Calculations on ZnInGaSnN4 (Pm) with WC (remark: doubtful: it includes the strain energy of another functional's geometry) yield a formation energy of -0.09 eV per atom.